DFT results

r2SCAN predicts that pentatungsten trisilicide (I4/mcm, #140) (W5Si3-type phase, under pure shear stress on (110) along [1-11]) has a distance between the W-Si neighbours that the load stretches most (at 0% shear strain) of 2.583 Å, a distance between the W-Si neighbours that the load stretches most (at 1.4% shear strain) of 2.598 Å, a distance between the W-Si neighbours that the load stretches most (at 3.5% shear strain) of 2.621 Å, a distance between the W-Si neighbours that the load stretches most (at 7% shear strain) of 2.669 Å, a distance between the W-Si neighbours that the load stretches most (at 10.5% shear strain) of 2.731 Å and a distance between the W-Si neighbours that the load stretches most (at 14% shear strain) of 2.809 Å.